Ni₂SrP₂ (I4/mmm), aluminum dissolved at low concentration
functional: r²SCAN
remark: it replaces Ni; with a chemical potential of -0.71 eV for the replaced atom
solution energy referenced to the solute's elemental chemical potential: -0.46 eV

A15 V3Si (Pm-3n), dilute Ba solute
functional: r²SCAN
remark: it replaces Si; with a chemical potential of -1.87 eV for the replaced atom
solution energy referenced to the solute's elemental chemical potential: 4.82 eV

CoHfSi (Pnma), arsenic dissolved at low concentration
functional: r²SCAN
remark: it replaces Si; with a chemical potential of -1.59 eV for the replaced atom
solution energy referenced to the solute's elemental chemical potential: -1.62 eV

Ir3Si4 (Pnma), dilute La solute
functional: r²SCAN
remark: it replaces Si; with a chemical potential of -0.45 eV for the replaced atom
solution energy referenced to the solute's elemental chemical potential: 1.76 eV

molybdenum hemicarbide (P3̄1m), tin dissolved at low concentration
functional: r²SCAN
remark: it replaces Mo; with a chemical potential of -0.02 eV for the replaced atom
solution energy referenced to the solute's elemental chemical potential: 2.86 eV

trititanium aluminide (Pmmn), silicon dissolved at low concentration
functional: r²SCAN
remark: it replaces Al; with a chemical potential of -1.13 eV for the replaced atom
solution energy referenced to the solute's elemental chemical potential: -1.82 eV

rock-salt hafnium mononitride (Fm3̄m), dilute Ti at the Hf position
functional: r²SCAN
remark: with a chemical potential of -1.16 eV for the replaced atom
solution energy referenced to the solute's elemental chemical potential: -1.20 eV

NiSi2 (Fm-3m), dilute V solute
functional: r²SCAN
remark: it replaces Si; with a chemical potential of -0.1 eV for the replaced atom
solution energy referenced to the solute's elemental chemical potential: -0.16 eV

V₅SiC₂ (I4/mcm), dilute O at the C position
functional: r²SCAN
remark: with a chemical potential of -1.24 eV for the replaced atom
solution energy referenced to the solute's elemental chemical potential: -2.63 eV

Tb₄Sb₃ (I4̄3d), silicon dissolved at low concentration
functional: r2SCAN+rVV10
remark: it replaces Sb; with a chemical potential of -2.51 eV for the replaced atom
solution energy referenced to the solute's elemental chemical potential: -1.59 eV

face-centered cubic gold, yttrium dissolved at low concentration
functional: r²SCAN
remark: it replaces Au
solution energy referenced to the solute's elemental chemical potential: -2.63 eV
solution enthalpy at the solid solubility limit: 0.51 eV
solute misfit volume: 8.5 Å³ per solute atom
strongest impurity–vacancy binding energy (vacancy on a neighbouring site): 0.02 eV

D03 Co₃Fe, copper dissolved at low concentration
functional: r²SCAN
remark: it replaces Fe; with a chemical potential of -0.44 eV for the replaced atom
solution energy referenced to the solute's elemental chemical potential: 0.22 eV

V2AlC MAX phase (P63/mmc), dilute Sn solute
functional: r²SCAN
remark: it replaces Al; with a chemical potential of -0.67 eV for the replaced atom
solution energy referenced to the solute's elemental chemical potential: 0.05 eV

ZrBe2 (P6/mmm), dilute Mn solute
functional: r²SCAN
remark: it replaces Be; Another defect let the crystal relax to a form that is 5 meV per atom lower, so the crystal may be unstable, though in a metal so small a gain may come from the sampling of k-points; with a chemical potential of -0.31 eV for the replaced atom
solution energy referenced to the solute's elemental chemical potential: 0.52 eV

B2 CoAl (Pm-3m), dilute Si solute
functional: r²SCAN
remark: it replaces Al; with a chemical potential of -1.07 eV for the replaced atom
solution energy referenced to the solute's elemental chemical potential: -1.01 eV

L10 platinum manganese, silver dissolved at low concentration
functional: r²SCAN
remark: it replaces Mn; with a chemical potential of -1.23 eV for the replaced atom
solution energy referenced to the solute's elemental chemical potential: 0.08 eV